Computed values

hexagonal KInO2 (P63/mmc) was studied in SevenNet-0 (machine-learned potential), where its volume equals 15.1 Å^3/atom.
monoclinic BaSrCaIn2Sb4 (P21/m) (2 + 2 superlattice) was studied in PBEsol, where its mean density of states in a window of roughly ±0.4 eV centred on EF equals 0.268 states/eV per atom.